Calculated properties

crystal; system; functional; result
vacancy-compensated Lu-doped Pca2₁ ZrO₂, Lu on 12.5% of cation sites and vacancies on 3.12% of O sites; stress-free, one quasi-random Zr28Lu4O62 cell; r²SCAN+rVV10; "volumetric mass density 6.425 g/cc; effective frequency of the polar lattice vibrations 264 cm^-1"
wz-AlN:Zn,Ti with 16.7% Zn and 16.7% Ti as percentages of all cation sites; (0001) film at +1% biaxial strain, one quasi-random Al32Zn8Ti8N48 cell; r²SCAN+rVV10; "volumetric mass density 3.832 g/cc; effective polar optical phonon frequency in the plane normal to c 598 cm^-1; effective polar optical phonon frequency parallel to the c axis 520 cm^-1"